We ran transition-state theory on r²SCAN+rVV10 on the reaction Ru(CO)3(tmm·H)* + H2 → RuH(CO)3* + tmm·H2 on methylated amorphous SiO2 (a model of SiOCH), with 2.8 Si-CH3 and 1.4 OH per nm², carrying the product of O-H* + Ru(tmm)(CO)3 → O-Ru(CO)3(tmm·H)* (1.45 nm² surface unit cell, gas-phase pressure of 10 Pa) (remark: not checked against measurements; one patch of a glass that a learned potential made; the precursor's own reaction is doubtful; the slab may have a lower form) and found that its Arrhenius activation energy of the reaction from the adsorbed state at 250 °C is 1.12 eV, its log10 of the frequency factor for reaction of the adsorbed molecule in s⁻¹ at 250 °C is 10.4, its base-10 logarithm of the unimolecular rate constant from the adsorbed state in s⁻¹ at 250 °C is -0.4, its log10 k_r (reverse reaction, k_r in s⁻¹) at 250 °C is -3.3, its E_a,des of the gaseous product at 250 °C (Arrhenius) is 1.37 eV and its log10(ν_des / s⁻¹) of the gaseous product at 250 °C is 17.6.